DFT results

triclinic C$_{10}$H$_{15}$Cl [P-1, triclinic] by r2SCAN+rVV10 => m$_e$* (DOS) 0.93 m_0, effective DOS N$_c$ (T = 300 K) 2.3e+19 cm^-3, energy separation to the next conduction band 0.35 eV, valence-band hole effective mass 2.9 m_0, effective hole mass for density of states calculations 3.4 m_0, VB effective density of states at 300 K 1.6e+20 cm^-3
PrNbO4 [C2/c] by r2SCAN meta-GGA => m$_e$* (DOS) 1.5 m_0, effective DOS N$_c$ (T = 300 K) 4.8e+19 cm^-3, energy separation to the next conduction band 0.18 eV, valence-band hole effective mass 2.3 m_0, effective hole mass for density of states calculations 3.5 m_0, VB effective density of states at 300 K 1.6e+20 cm^-3
monoclinic PmYCl$_3$ [C2/m, monoclinic] by r2SCAN+rVV10 => m$_e$* (DOS) 4.0 m_0, effective DOS N$_c$ (T = 300 K) 2e+20 cm^-3, energy separation to the next conduction band 0.06 eV, valence-band hole effective mass 2.4 m_0, effective hole mass for density of states calculations 5.6 m_0, VB effective density of states at 300 K 3.3e+20 cm^-3
monoclinic Cs$_3$La$_2$TbS$_6$ [C2/m, monoclinic] by r2SCAN+rVV10 => m$_e$* (DOS) 1.3 m_0, effective DOS N$_c$ (T = 300 K) 3.5e+19 cm^-3, energy separation to the next conduction band 0.43 eV, valence-band hole effective mass 1.5 m_0, effective hole mass for density of states calculations 3.0 m_0, VB effective density of states at 300 K 1.3e+20 cm^-3
C5H12CuIN2S [P-1] by r2SCAN+rVV10 => m$_e$* (DOS) 2.3 m_0, effective DOS N$_c$ (T = 300 K) 8.6e+19 cm^-3, energy separation to the next conduction band 0.07 eV, valence-band hole effective mass 4.7 m_0, effective hole mass for density of states calculations 5.0 m_0, VB effective density of states at 300 K 2.8e+20 cm^-3
Ba2AuF6 [Cmce] by r2SCAN meta-GGA => m$_e$* (DOS) 3.3 m_0, effective DOS N$_c$ (T = 300 K) 1.5e+20 cm^-3, ΔE to next CB (same spin) 0.00 eV, energy separation to the opposite-spin conduction band minimum 1.68 eV, valence-band hole effective mass 6.5 m_0, effective hole mass for density of states calculations 9.6 m_0
YScO3 [Pnma] by r2SCAN meta-GGA => m$_e$* (DOS) 4.2 m_0, effective DOS N$_c$ (T = 300 K) 2.2e+20 cm^-3, energy separation to the next conduction band 0.00 eV, valence-band hole effective mass 1.4 m_0, effective hole mass for density of states calculations 1.9 m_0, VB effective density of states at 300 K 6.7e+19 cm^-3
monoclinic C$_{10}$H$_8$BrNO$_3$ [P2$_1$, monoclinic] by r2SCAN+rVV10 => m$_e$* (DOS) 5.8 m_0, effective DOS N$_c$ (T = 300 K) 3.5e+20 cm^-3, energy separation to the next conduction band 0.17 eV, valence-band hole effective mass 3.6 m_0, effective hole mass for density of states calculations 3.3 m_0, VB effective density of states at 300 K 1.5e+20 cm^-3
orthorhombic KHg(CN)$_2$Cl·H$_2$O [Pnma, orthorhombic] by r2SCAN+rVV10 => m$_e$* (DOS) 1.7 m_0, effective DOS N$_c$ (T = 300 K) 5.6e+19 cm^-3, energy separation to the next conduction band 0.00 eV, valence-band hole effective mass 0.89 m_0, effective hole mass for density of states calculations 1.6 m_0, VB effective density of states at 300 K 4.9e+19 cm^-3
monoclinic Zr$_3$TiF$_{15}$ [C2/c, monoclinic] by r2SCAN+U => m$_e$* (DOS) 5.4 m_0, effective DOS N$_c$ (T = 300 K) 3.2e+20 cm^-3, ΔE to next CB (same spin) 0.00 eV, energy separation to the opposite-spin conduction band minimum 0.22 eV, valence-band hole effective mass 30 m_0, effective hole mass for density of states calculations 15 m_0
CaAsF5 [P21/c] by r2SCAN meta-GGA => m$_e$* (DOS) 5.0 m_0, effective DOS N$_c$ (T = 300 K) 2.8e+20 cm^-3, energy separation to the next conduction band 0.00 eV, valence-band hole effective mass 6.6 m_0, effective hole mass for density of states calculations 5.6 m_0, VB effective density of states at 300 K 3.3e+20 cm^-3
trigonal Ac$_3$Cu$_2$AlO$_9$ [P-3m1, trigonal] by r2SCAN meta-GGA => m$_e$* (DOS) 1.8 m_0, effective DOS N$_c$ (T = 300 K) 5.8e+19 cm^-3, ΔE to next CB (same spin) 0.74 eV, valence-band hole effective mass 2.1 m_0, effective hole mass for density of states calculations 6.4 m_0, VB effective density of states at 300 K 4e+20 cm^-3
triclinic C$_{16}$H$_{12}$NiO$_{12}$ [P-1, triclinic] by r2SCAN+rVV10 => m$_e$* (DOS) 3.2 m_0, effective DOS N$_c$ (T = 300 K) 1.5e+20 cm^-3, ΔE to next CB (same spin) 0.85 eV, energy separation to the opposite-spin conduction band minimum 0.00 eV, effective hole mass for density of states calculations 12 m_0, VB effective density of states at 300 K 1.1e+21 cm^-3
TmYH2Br4 [P-6m2] by r2SCAN+rVV10 => m$_e$* (DOS) 5.3 m_0, effective DOS N$_c$ (T = 300 K) 3.1e+20 cm^-3, energy separation to the next conduction band 0.08 eV, valence-band hole effective mass 1.4 m_0, effective hole mass for density of states calculations 1.8 m_0, VB effective density of states at 300 K 6.3e+19 cm^-3
monoclinic K$_2$Li$_2$PaS$_4$ [C2/m, monoclinic] by r2SCAN meta-GGA => m$_e$* (DOS) 9.9 m_0, effective DOS N$_c$ (T = 300 K) 7.8e+20 cm^-3, ΔE to next CB (same spin) 0.15 eV, effective hole mass for density of states calculations 27 m_0, VB effective density of states at 300 K 3.5e+21 cm^-3, ΔE to next VB (same spin) 2.14 eV
monoclinic Na3Mg2UTe6 [No. 12] by r2SCAN+rVV10 => m$_e$* (DOS) 6.6 m_0, effective DOS N$_c$ (T = 300 K) 4.2e+20 cm^-3, ΔE to next CB (same spin) 0.00 eV, valence-band hole effective mass 0.95 m_0, effective hole mass for density of states calculations 2.0 m_0, VB effective density of states at 300 K 7.3e+19 cm^-3
Sr2CuGaO3S [P4/nmm] by r2SCAN meta-GGA => m$_e$* (DOS) 0.32 m_0, effective DOS N$_c$ (T = 300 K) 4.5e+18 cm^-3, energy separation to the next conduction band 0.48 eV, valence-band hole effective mass 1.3 m_0, effective hole mass for density of states calculations 3.5 m_0, VB effective density of states at 300 K 1.6e+20 cm^-3
K2Pu(BO3)2 [R-3m] by r2SCAN meta-GGA => m$_e$* (DOS) 2.8 m_0, effective DOS N$_c$ (T = 300 K) 1.2e+20 cm^-3, ΔE to next CB (same spin) 0.37 eV, energy separation to the opposite-spin conduction band minimum 1.00 eV, valence-band hole effective mass 2.3 m_0, effective hole mass for density of states calculations 3.0 m_0
Tl2MnBr4Cl2 [I4/mmm] by r2SCAN+U+rVV10 => m$_e$* (DOS) 0.82 m_0, effective DOS N$_c$ (T = 300 K) 1.9e+19 cm^-3, ΔE to next CB (same spin) 0.31 eV, valence-band hole effective mass 1.0 m_0, effective hole mass for density of states calculations 2.8 m_0, VB effective density of states at 300 K 1.2e+20 cm^-3
triclinic C$_{22}$H$_{15}$NOS [P-1, triclinic] by r2SCAN+rVV10 => m$_e$* (DOS) 5.5 m_0, effective DOS N$_c$ (T = 300 K) 3.2e+20 cm^-3, energy separation to the next conduction band 0.02 eV, valence-band hole effective mass 16 m_0, effective hole mass for density of states calculations 11 m_0, VB effective density of states at 300 K 9e+20 cm^-3
tetragonal Na$_2$UNbO$_6$ [P4mm, tetragonal] by r2SCAN+U => m$_e$* (DOS) 9.9 m_0, effective DOS N$_c$ (T = 300 K) 7.8e+20 cm^-3, ΔE to next CB (same spin) 0.00 eV, effective hole mass for density of states calculations 32 m_0, VB effective density of states at 300 K 4.6e+21 cm^-3, ΔE to next VB (same spin) 1.05 eV
cubic Zn$_3$MnSe$_4$ [P-43m, cubic] by r2SCAN meta-GGA => m$_e$* (DOS) 0.17 m_0, effective DOS N$_c$ (T = 300 K) 1.8e+18 cm^-3, ΔE to next CB (same spin) 0.57 eV, valence-band hole effective mass 0.69 m_0, effective hole mass for density of states calculations 2.8 m_0, VB effective density of states at 300 K 1.2e+20 cm^-3
rhombohedral Ac$_2$H$_4$Se [R-3m, rhombohedral] by r2SCAN meta-GGA => m$_e$* (DOS) 5.3 m_0, effective DOS N$_c$ (T = 300 K) 3e+20 cm^-3, energy separation to the next conduction band 0.27 eV, valence-band hole effective mass 0.71 m_0, effective hole mass for density of states calculations 0.97 m_0, VB effective density of states at 300 K 2.4e+19 cm^-3
tetragonal Eu$_2$Be$_2$GeO$_7$ [P-42$_1$m, tetragonal] by r2SCAN meta-GGA => m$_e$* (DOS) 25 m_0, effective DOS N$_c$ (T = 300 K) 3.1e+21 cm^-3, ΔE to next CB (same spin) 0.00 eV, valence-band hole effective mass 30 m_0, effective hole mass for density of states calculations 15 m_0, VB effective density of states at 300 K 1.5e+21 cm^-3